amorphous TiO2 with 4.1 OH per nm², inhibitor layer of acetic acid (bound by AcOH + OH* → C2H3O2* + H2O), 1.46 nm² cell | optB88-vdW//r²SCAN+rVV10 (remark: r2SCAN+rVV10 missed its lab check on layers' densities and losses; one patch of a glass that a learned potential made) | mean reaction energy of the molecules added between 0 and 0.7 per nm²: -0.71 eV | mean reaction energy of the molecules added between 0.7 and 1.4 per nm²: -0.37 eV | mean reaction energy of the molecules added between 1.4 and 2 per nm²: -0.16 eV | mean reaction energy of the molecules added between 2 and 2.7 per nm²: -0.23 eV | mean reaction energy of the molecules added between 2.7 and 3.4 per nm²: -0.17 eV | mean reaction energy of the molecules added between 3.4 and 4.1 per nm²: -0.06 eV
Cu with native oxide, represented by Cu₂O(100) bearing 5.6 bridging OH/nm², compared to a-SiO₂ bearing 4.1 OH/nm², initial uptake of dichlorobis(cyclopentadienyl)hafnium with no inhibitor, precursor at 10 Pa | transition-state theory on HSE06-D3(BJ)//r²SCAN+rVV10 (no better than guessing on published processes) (remark: r2SCAN+rVV10 missed its lab check on sticking probabilities; first steps on ideal surfaces, not a film's selectivity; one patch of a glass that a learned potential made; the limits are for a further step that takes 1 s or no time; the reference surface relaxed to a lower form; the slab has a lower form; this approach missed its lab check on selectivity; uptake on SiO2 may be too low) | lower limit of the base-10 logarithm of the rate of uptake on oxidised Cu relative to that on SiO₂ at 150 °C: 0.0 | upper bound of the log10 uptake-rate ratio of oxidised Cu to SiO₂ at 150 °C: 1.8
neutral Na atom interacting with a neutral Ga atom in vacuum, lowest electronic state found, relative to the separate atoms | scalar-relativistic ωB97M-V (remark: not checked against measurements) | interaction energy ΔE_int at 0.45 Å: 927.3 eV | interaction energy ΔE_int at 0.5 Å: 682.9 eV | interaction energy ΔE_int at 0.6 Å: 396.0 eV | interaction energy ΔE_int at 0.7 Å: 243.9 eV | interaction energy ΔE_int at 0.8 Å: 147.5 eV | interaction energy ΔE_int at 0.9 Å: 89.17 eV
gas-phase dissociative electron attachment e⁻ + TaCl4(OEt) → TaCl4 + OEt⁻ | r²SCAN-D4//ωB97X-D3(BJ) (remark: not checked against measurements) | thermodynamic threshold energy at 0 K: 2.53 eV
amorphous SiO2 with 4.1 OH per nm², reaction O-[C3H9Si]* + RuCp2 → O-Ru(C5H5)* + [C3H9Si]C5H5 (RuCp2 = bis(cyclopentadienyl)ruthenium) at a full inhibitor layer of (dimethylamino)trimethylsilane (bound by SiMe3(NMe2) + H* → SiC3H9* + C2H7N; 2.8 per nm²), 1.45 nm² cell, gas at 10 Pa | transition-state theory on optB88-vdW//r²SCAN+rVV10 (remark: not checked against measurements; a higher saddle may lie on the way; one patch of a glass that a learned potential made; the slab has a lower form; with estimated vibrations) | common logarithm of the forward reaction rate coefficient (per second, from the adsorbed state) at 250 °C: -25.9
TiSi (space group Pnma), free-standing 0.73 nm thick (010) film, 4 atomic layers, 300 K, current along [100] | PBEsol on rescaled r²SCAN geometries (remark: not checked against measurements) | ballistic Landauer conductance per unit width at μ − EF = -0.2 eV: 3.72 G₀/nm | ballistic Landauer conductance per unit width at μ − EF = -0.1 eV: 3.23 G₀/nm | ballistic Landauer conductance per unit width at μ − EF = +0.1 eV: 2.97 G₀/nm | ballistic Landauer conductance per unit width at μ − EF = +0.2 eV: 3.11 G₀/nm
monoclinic HfO₂ (space group P2₁/c), Be(Hf) center, in the growth that favours it most, with chemical potentials relative to the elements of -4.85 eV for Be and -9.21 eV for Hf | r²SCAN with HSE06 band edges + a polaron self-interaction correction (remark: not checked against measurements) | defect formation energy ΔHD,q (q = -1, EF = EV): 5.69 eV
EtCOOH adsorbed on bare Rh(111), coverage 1.01 per nm², intact | rev-vdW-DF2 | min. d(O–Rh), adsorbate O to surface Rh: 2.12 Å
P42/nmc tetragonal HfO₂, La on 6.25% of cation sites, compensating O vacancies on 1.56% of O sites, clamped to the polar phase's (001) plane at -3% biaxial strain, in its own lowest orientation, one quasi-random Hf30La2O63 cell | r²SCAN (remark: not checked against measurements; the tetragonal cell is distorted, and is tetragonal only on average) | shortest edge length of the pseudo-cubic unit cell: 4.905 Å | middle pseudocubic lattice parameter: 5.123 Å | longest cell edge in the pseudocubic setting: 5.226 Å
InGaZnO₄ in a low-density amorphous state at 5.24 g/cm³, O atom (bonded to 2 Ga and 1 Zn; 3.57 Å from the defect) at an O vacancy (charge 0; the missing O was bonded to 1 In and 2 Zn; nearest metals In at 1.7 Å, Zn at 1.7 Å, Zn at 2.9 Å, Ga at 3.1 Å and Ga at 3.3 Å) | HSE06 on r²SCAN geometries (remark: such values missed their lab check; a learned potential made the glass) | nuclear quadrupole coupling constant C_Q of ¹⁷O: 6.19 MHz
InP (space group F4̄3m), in uniaxial strain normal to (100), lateral lattice held | r²SCAN | energy relative to the unstrained structure at 36% tensile strain: 723.7 meV atom⁻¹ | energy relative to the unstrained structure at 39% tensile strain: 817.4 meV atom⁻¹ | energy relative to the unstrained structure at 42% tensile strain: 910.6 meV atom⁻¹ | energy relative to the unstrained structure at 45% tensile strain: 1002.5 meV atom⁻¹
rutile-structured TiO₂ with 1 magnesium substituted for titanium and 1 missing oxygen atom per 8 formula units, lowest arrangement found, (001) film at -2% biaxial strain, space group Cm, the ideal rutile cell's axes a ≤ b, single domain at 0 K and fixed strain | LDA (remark: the same calculation in r2SCAN+rVV10 missed its lab check; the cell is polar, so this may be a frozen ferroelectric's response; undoped rutile TiO2 comes out much too soft) | through-thickness large-signal dielectric constant κ for a ±1 MV/cm field swing: 73.1 | out-of-plane induced polarization at 1 MV/cm (stiffer sense): 6.26 μC/cm2 | electrostatic energy density stored at 1 MV/cm in the dielectrically stiffer direction along the film normal: 3.06 J/cm³
Cu(P(CH3)3)Cp adsorbed on Al-terminated θ-CuAl2(001) | RPBE//rev-vdW-DF2 (remark: the same calculation in rev-vdW-DF2 missed its lab check) | formation energy (against Cu(P(CH3)3)Cp(g)): -0.47 eV | ΔEf [Cu(s), CH₄(g), PH₃(g), H₂(g) reference]: 8.13 eV
regular silicon-silicon bond close to the Si(001)/nitrided SiO₂ interface, 1.2 Å into the Si from interface 1, total charge 0, reaction: Si-Si + H2 → Si-H + H-Si | r²SCAN + harmonic transition-state theory (remark: one path at one site in one model; only H's modes are counted; no tunnelling; not checked against measurements) | forward kinetic isotope effect, kH/kD, at 125 °C: 2.6 | forward kinetic isotope effect, kH/kD, at 400 °C: 2.3 | reverse-rate isotope ratio, H over D, at T = 125 °C: 2.6 | reverse-rate isotope ratio, H over D, at T = 400 °C: 1.9
amorphous Ga-Zn mixed oxide with a molar Ga-to-Zn ratio of 1:1, O atom (bonded to 1 Ga and 2 Zn; 3.14 Å from the defect) at an O vacancy (charge +2; the missing O was bonded to 2 Ga and 2 Zn; nearest metals Ga at 2.5 Å, Zn at 2.6 Å, Zn at 3.0 Å, Ga at 3.1 Å and Zn at 3.1 Å) | LAK on r²SCAN geometries (remark: such values missed their lab check; a learned potential made the glass) | nuclear quadrupole coupling constant C_Q of ¹⁷O: 3.72 MHz
amorphous InGaZnO_x (In/Ga/Zn molar ratio 1/3/6), Zn atom (bonded to 4 O; 3.45 Å from the defect) at an O vacancy holding one H (charge -1; as H on metal; the missing O was bonded to 1 Ga and 3 Zn; nearest metals Ga at 1.8 Å, Zn at 1.9 Å, Zn at 2.2 Å, Zn at 2.6 Å and Zn at 3.3 Å) | LAK on r²SCAN geometries (remark: such values missed their lab check; a learned potential made the glass; metals trap two of the electrons, and in HSE06 such forms are almost never as stable as charge +1) | ⁶⁷Zn NMR quadrupolar coupling parameter C_Q: 49.0 MHz